Calculated properties

LaNi2Al3 (space group P6/mmm) by r2SCAN -> electrical resistivity at 300 K 26 uOhm cm
sodium zinc phosphide NaZnP (space group P6$_3$/mmc) by HSE06 -> theoretical minimum direct band gap 1.93 eV
zinc tin tantalum oxide ZnSnTa$_2$O$_8$ (space group P2) by r2SCAN -> ΔH$_f$ -2.6 eV per atom
κ-Co3AlC (space group Pm-3m) by r2SCAN -> largest atomic magnetic moment 0.99 Bohr magnetons, volume magnetization μ$_{0M}$ 0.65 T, Fermi-level spin polarization magnitude 5 %, min(E$_{non}$-FM) − E$_{FM}$ 19 meV per magnetic atom
F$_6$LiRbSi (space group P3m1) by r2SCAN -> theoretical density 2.65 g/cm3, cohesive energy E$_c$ 4.68 eV per atom
manganese zinc arsenide Mn$_2$ZnAs$_2$ (space group C2/m) by r2SCAN+rVV10 -> net magnetization 0.0 Bohr magnetons per atom
Ag$_2$BaGeS$_4$ (space group I-42m) by r2SCAN -> r2SCAN electronic dielectric constant 6.10
NaAlI4 (space group I-4) by r2SCAN+rVV10 -> theoretical density 3.55 g/cm3, decomposition energy (negative if stable) 41 meV/atom, cohesive energy E$_c$ 2.76 eV per atom
Tl3(HPO3)(OH) (space group R3) by HSE06 -> theoretical minimum direct band gap 3.34 eV
barium copper arsenide BaCu$_2$As$_2$ (space group I4/mmm) by r2SCAN -> energy width ΔE of the transparent range above the lowest plasmon resonance 0.00 eV, bandwidth of hyperbolic dispersion 0.29 eV, chroma C* 4, CIE L* 63, a* value 1, b* color value (+ yellow, − blue) 4
dysprosium digermanate (space group P2$_1$/c) by r2SCAN -> atomic volume 12 Å^3/atom
Ca3Zn (space group Cmcm) by anisotropic Eliashberg theory in PBEsol -> T$_c$ (aniso. Eliashberg) 0.0 K